Calculated properties

* Ti-doped Σ7 (321)[1̄11] symmetric tilt grain boundary in fcc Cu, optimal segregation site, A = 0.96 nm² per solute atom: r²SCAN closest Ti-Cu separation at the solute atom 2.52 Å, Q_Bader(Ti solute) 1.43 e, atomic magnetic moment of the Ti solute, Hirshfeld partitioning 0.00 Bohr magnetons, Voronoi volume of the Ti solute 13.9 Å³